* Cr2 O8 Ta1 Zr1 (space group #65), v_O^0 (next to 2 Cr and 1 Zr), periodic cell with 24 atoms: PBEsol+DMFT largest lasting magnetic moment of any d shell in the paramagnetic regime 2.915 Bohr magnetons, maximum short-time (τ = 0) d-shell moment 3.059 Bohr magnetons